First-principles data

hybrid DFT (HSE06) predicts that Li2TlAsS4 (I-42m) has a calculated bandgap of 2.25 eV.
hybrid DFT (HSE06) gives wurtzite-derived BeSiN2 a calculated bandgap of 6.50 eV.
DFT (r2SCAN) predicts that CrFeRu2 (P4/mmm) has a CIE L* of 84, a color coordinate a* of 1, a CIELAB b* of -2 and a C* value in CIELAB color space of 2.
DFT (r2SCAN) predicts that monoclinic Sr2AgSi2 (#12) has an ε″ (interband, 0.5 eV) of 11, an ε″ (interband, 0.75 eV) of 6.8, an ε″ (interband, 1 eV) of 15, an ε″ (interband, 1.25 eV) of 13, an ε″ (interband, 1.5 eV) of 12 and an ε″ (interband, 2 eV) of 10.
DFT (r2SCAN) gives monoclinic Rb2Pt(H2O2)(CN)4 (#15) a linear pressure coefficient of Eg of -662 meV/GPa, a calculated volume deformation potential of the band gap aV of 8.18 eV, a calculated change in the smallest direct energy gap per unit volumetric strain of 8.18 eV and a bulk modulus of 12.4 GPa.
DFT (r2SCAN) predicts that Na3In3TeS8 (R-3m) has a number of electrons in occupied 5s states per In atom of 0.9, a mean energy of the filled indium 5s states measured from the valence band edge of -6.33 eV, a number of electrons in occupied 5p states per In atom of 1.6, a number of electrons in occupied 5s states per Te atom of 2.0, a mean energy of the filled tellurium 5s states measured from the valence band edge of -10.85 eV and a number of electrons in occupied 5p states per Te atom of 3.0.
r²SCAN+rVV10 predicts that Na2PbHfTe4 (P2/m) has an effective mass of electrons along the crystallographic b axis of 0.19 m0, a [101]-direction electron mass of 1.1 m0 and a [10−1]-direction electron mass of 48 m0.
r²SCAN+rVV10 shifted to the HSE06 gap gives trigonal Sr2CaAs2 (#164) a calculated absorption onset energy minus bandgap of 0.64 eV, an energy at which direct absorption first reaches 10 per micrometre of 1.99 eV, an absorption coefficient at 589 nm from direct transitions of 16 per μm and a theoretical maximum power conversion efficiency of a 0.5 μm thick solar cell from direct absorption of 20.5 %.
r²SCAN+rVV10 gives TlAgUSe3 (Cmcm) a ⟨V_Bader⟩(Tl) of 29.6 Å³, a ⟨V_Bader⟩(Ag) of 19.8 Å³, a ⟨V_Bader⟩(U) of 20.6 Å³ and a ⟨V_Bader⟩(Se) of 30.2 Å³.
r²SCAN+SOC gives tetragonal K2AuH5 (#107) a spin splitting of the valence band of 35 meV, a spin-splitting energy ΔE (CB) of 0.00 meV and a conduction-band spin-splitting coefficient α of 0.13 eV Å.
DFT (r2SCAN) predicts that rhombohedral CsF3 (#166) has a basal-plane hole effective mass of 8.8 m0 and a hole effective mass along the c axis of 14 m0.
DFT (r2SCAN) gives trigonal La2Co4GaAl (#164) a ratio of absorption cross-section to particle volume for a small sphere suspended in water at wavelengths of 400 to 700 nm of 20 μm²/μm³ and a ratio of absorption cross-section to particle volume for a small sphere suspended in water at wavelengths of 700 to 1350 nm of 5.1 μm²/μm³.
hybrid DFT (HSE06) gives monoclinic Y2MgZr3N6 (#12) a calculated bandgap of 0.00 eV.
DFT (r2SCAN) predicts that trigonal Sr2Ni4GeSi (#164) has a ratio of absorption cross-section to particle volume for a small sphere suspended in water at wavelengths of 400 to 700 nm of 27 μm²/μm³ and a ratio of absorption cross-section to particle volume for a small sphere suspended in water at wavelengths of 700 to 1350 nm of 6.6 μm²/μm³.
DFT (r2SCAN) gives tetragonal Ba2Ca2Zn (#139) a calculated bandgap of 0.00 eV.
DFT (r2SCAN) predicts that Pt9ZnSb2 (P4/mmm) has an ε″ (interband, 3 eV) of 24 and an ε″ (interband, 5 eV) of 7.7.
r²SCAN+rVV10 gives triclinic C10H4N2S2 (#2) a number of electrons in occupied 3p states per S atom of 3.7 and a mean energy of the filled sulfur 3p states measured from the valence band edge of -4.11 eV.
r²SCAN+rVV10 predicts that triclinic C19H15N3O2 (#2) has an energy separation between the two highest valence bands of 0.06 eV.
r²SCAN+rVV10 shifted to the HSE06 gap gives orthorhombic BaSrMnS3 (#63) a static refractive index n(0) of 2.17, an electronic contribution to the dielectric constant of 4.71, a real part of the complex refractive index at 589 nm of 2.27, a double refraction at long wavelengths of 0.056, a birefringence at 589 nm of 0.076 and an Abbe number (νd) of 14.
r²SCAN+rVV10 gives monoclinic GaHTe (#8) a density of states effective mass of holes of 3.0 m0, an effective valence band density of states (300 K) of 1.3e+20 cm^-3 and an energy separation between the two highest valence bands of 0.41 eV.
r²SCAN+rVV10 predicts that triclinic C12H12N2O3 (#2) has a number of electrons in occupied 2p states per C atom of 2.8, a mean energy of the filled carbon 2p states measured from the valence band edge of -5.15 eV, a number of electrons in occupied 1s states per H atom of 0.7, a mean energy of the filled hydrogen 1s states measured from the valence band edge of -5.76 eV, a number of electrons in occupied 2p states per O atom of 4.5 and a mean energy of the filled oxygen 2p states measured from the valence band edge of -3.89 eV.
DFT (r2SCAN) predicts that monoclinic Sr8AuGa2 (#8) has a ⟨V_Bader⟩(Sr) of 33.1 Å³, a ⟨V_Bader⟩(Au) of 62.2 Å³ and a ⟨V_Bader⟩(Ga) of 67.5 Å³.
r²SCAN+rVV10 predicts that trigonal Ba3Sr2Mg2Au4 (#164) has a real dielectric function ε1(633 nm) of -10 and an Im(ε) at 633 nm of 9.0.
hybrid DFT (HSE06) gives orthorhombic AgNiF3 (#62) a magnitude of the largest Ni magnetic moment within atomic spheres of 1.75 μ_B.
DFT (r2SCAN) gives cubic Sr2MgPtO6 (#225) a formation energy of -2.10 eV atom⁻¹.
DFT (r2SCAN) predicts that Fr3PuF7 (Cm) has a Pu–F nearest-neighbor distance of 2.20 angstrom and a Fr–F nearest-neighbor distance of 2.89 angstrom.
DFT (r2SCAN) gives monoclinic CmAtO5 (#15) a magnitude of the Cm spin magnetic moment with spin-orbit coupling of 5.77 μ_B.
DFT (r2SCAN) predicts that cubic Ho4RhCd (#216) has a real dielectric function ε1(633 nm) of 2.8 and an Im(ε) at 633 nm of 19.
r²SCAN+SOC predicts that monoclinic LaWO4F (#12) has a spin splitting of the valence band of 0.00 meV, a VB spin-splitting coefficient α of 0.00 eV Å, a spin-splitting energy ΔE (CB) of 0.00 meV and a conduction-band spin-splitting coefficient α of 0.00 eV Å.
DFT (r2SCAN) gives cubic SrCaAuSn (#216) a calculated bandgap of 0.00 eV.
r²SCAN+rVV10 gives rhombohedral KZn2PuCl8 (#148) a saturation magnetic polarisation Js of 0.18 T.
DFT (r2SCAN) predicts that tetragonal SrGe3 (#139) has a wavelength of the dip in R(λ) of 470 nm and a dip reflectance of 54 %.